Calculated properties

r2SCAN predicts that In$_2$IrMgBa (space group P4/mmm) has a magnetization of 0.056 T and a spin polarisation at the Fermi level of -15 %.
r2SCAN gives Hg$_2$LiCs$_3$F$_9$ (space group P-3m1) a magnetization of 0.045 T and a spin polarisation at the Fermi level of -100 %.
r2SCAN gives Hg$_3$Na$_4$FrF$_{12}$ (space group Im-3) a magnetization of 0.039 T and a spin polarisation at the Fermi level of -100 %.
r2SCAN+rVV10 predicts that C12H10Eu2O16 (space group P-1) has a magnetization of 0.35 T.
r2SCAN gives ZrMg$_5$Y$_4$ (space group P4/mmm) a magnetization of 0.026 T and a spin polarisation at the Fermi level of 3 %.
r2SCAN predicts that Pt$_9$VZr$_2$ (space group P4/mmm) has a magnetization of 0.10 T and a spin polarisation at the Fermi level of 33 %.
r2SCAN gives CrPd4CuGa2 (space group P4/mmm) a magnetization of 0.46 T and a spin polarisation at the Fermi level of 2 %.
r2SCAN predicts that NpMg$_2$Na$_3$O$_6$ (space group C2/m) has a magnetization of 0.16 T.
r2SCAN+rVV10 gives SnPu$_3$Rb$_3$Te$_8$ (space group R-3m) a magnetization of 0.28 T and a spin polarisation at the Fermi level of 83 %.
r2SCAN gives CuPd$_4$Ni$_2$ (space group P1) a magnetization of 0.35 T and a spin polarisation at the Fermi level of -60 %.
r2SCAN predicts that Ni$_3$Sr (space group R-3m) has a magnetization of 0.14 T and a spin polarisation at the Fermi level of -36 %.
r2SCAN+rVV10 predicts that Ti$_3$MgS$_6$ (space group P-3m1) has a magnetization of 0.12 T and a spin polarisation at the Fermi level of 62 %.
r2SCAN predicts that FeWNb$_{14}$ (space group P4/mmm) has a magnetization of 0.038 T and a spin polarisation at the Fermi level of -12 %.
r2SCAN predicts that Hf3Fe2In (space group P4/mmm) has a magnetization of 0.17 T and a spin polarisation at the Fermi level of 6 %.
r2SCAN predicts that PdNb$_3$Ti$_2$ (space group P-1) has a magnetization of 0.012 T and a spin polarisation at the Fermi level of -1 %.
r2SCAN+U gives UMgCsBr$_6$ (space group P-31c) a magnetization of 0.094 T.
r2SCAN+U gives Fe$_6$OF$_{11}$ (space group P1) a magnetization of 0.054 T.
r2SCAN gives Sn$_2$NiSc$_3$ (space group Pnma) a magnetization of 0.063 T and a spin polarisation at the Fermi level of 5 %.
r2SCAN+U gives FeMn$_2$CaSr$_3$O$_{10}$ (space group I4mm) a magnetization of 0.58 T and a spin polarisation at the Fermi level of 100 %.
r2SCAN gives CrAcLiH$_6$ (space group P-6m2) a magnetization of 0.35 T and a spin polarisation at the Fermi level of 28 %.
r2SCAN+rVV10 predicts that PuLi$_2$Br$_6$ (space group P-31m) has a magnetization of 0.18 T.
r2SCAN gives BiEuO$_2$F (space group P2$_1$/m) a magnetization of 0.84 T and a spin polarisation at the Fermi level of 91 %.
r2SCAN gives Co$_8$ZrMg$_3$ (space group P3m1) a magnetization of 0.87 T and a spin polarisation at the Fermi level of -55 %.
r2SCAN+rVV10 gives uranium nitride bromide (UNBr) (space group R-3m) a magnetization of 0.36 T and a spin polarisation at the Fermi level of 100 %.
r2SCAN+U+rVV10 predicts that CrCs$_2$I$_2$Cl$_2$ (space group Cmce) has a magnetization of 0.18 T.
r2SCAN gives Nb$_2$Mg$_2$CuO$_8$ (space group C2/c) a magnetization of 0.081 T.
r2SCAN predicts that Co$_6$UGe$_6$ (space group P6/mmm) has a magnetization of 0.19 T and a spin polarisation at the Fermi level of 19 %.
r2SCAN gives NiCo$_6$La$_{12}$ (space group Im-3) a magnetization of 0.020 T and a spin polarisation at the Fermi level of 0.0 %.
r2SCAN predicts that Fe$_5$B$_2$ (space group Cmmm) has a magnetization of 2.09 T and a spin polarisation at the Fermi level of 9 %.
r2SCAN gives MgRh2PdB (space group P4/mmm) a magnetization of 0.11 T and a spin polarisation at the Fermi level of -45 %.
r2SCAN+U gives Mn2P3O10 (space group P-1) a magnetization of 0.46 T.
r2SCAN+rVV10 gives Nb$_2$AgF$_{12}$ (space group P-1) a magnetization of 0.056 T.